Cs3(NO3)I2 (space group P2_1/m, #11)
functional: r2SCAN+rVV10
net spin moment: 0.00 μB per atom